{"compound": "clean Ir(111)", "system": "band of the antisymmetric Si-C stretch of CH3 bonded to Si (mixed with the rock of CH3 bonded to Si; 2 modes per cell) at the reacting site before the step SiMe3* → SiMe2* + Me* (earlier: SiMe3(NMe2) dissociates at its bond to NMe2), A_cell = 1.0 nm²", "method": "GGA-PBEsol", "remark": "such values missed their lab check in r2SCAN+rVV10", "intensity-weighted average harmonic wavenumber [1/cm]": 641}